Crystal & Case & Functional & Remark & Result \\
\hline
an isolated pair of neutral K and Xe atoms & lowest electronic state found, head-on collision, by centre-of-mass energy & scalar-relativistic r2SCAN & not checked against measurements & distance of closest approach (at 1 eV) 2.702 Å; distance of closest approach (at 3 eV) 2.352 Å; distance of closest approach (at 10 eV) 1.956 Å; distance of closest approach (at 30 eV) 1.582 Å; distance of closest approach (at 100 eV) 1.192 Å; distance of closest approach (at 300 eV) 0.879 Å \\
surface reaction cyclo[CH(SiH$_{3}$)CHCHCHCH](ads) → cyclo[CH(SiH$_{2}$)CHCHCHCH](ads) + H(ads) on MnP-type RhSi(011) (Si termination, b < a < c setting) & - & optB88-vdW//rev-vdW-DF2 & the same calculation in rev-vdW-DF2 missed its lab check; the barrier may be too low, as DFT didn't follow the whole path; it probably has a faster way to split & energy of the transition state relative to the gas-phase reactant -1.53 eV \\
gaseous PbO & name: lead monoxide & PBE0-D3(BJ)//ωB97X-D3(BJ) & not checked against measurements & vertical ionization energy 9.30 eV; adiabatic ionization energy 8.96 eV; vertical electron affinity 0.77 eV; adiabatic electron affinity 0.86 eV; anion vertical detachment energy 0.89 eV \\
amorphous SiO$_{2}$ with a surface OH density of 4.1 nm⁻² & band of the antisymmetric Si-O stretch of O bonded to two Si (the lower in wavenumber of 2 such; one mode per cell) at the reacting site after the step O-H* + O-SiH3* → (O)2SiH2* + H2 (earlier: SiH3(NiPr2) binds at O-H and loses NiPr2 as HNiPr2), supercell cross-section 1.5 nm² & r2SCAN+rVV10 & not checked against measurements; one small patch, and a learned potential made the glass; the product may have lower forms & infrared intensity (per cell, field normal to the surface) 11 km/mol \\